Computed values

r²SCAN+rVV10 run on NH2 on the bare (110) surface of rutile SnO2, undissociated, 0.78 molecules/nm² finished: closest bonding distance of adsorbate N to surface Sn = 2.19 Å, shortest N-H···O hydrogen bond length, from adsorbate H to acceptor O = 1.92 Å, largest change in N-H bond length on adsorption = 0.015 Å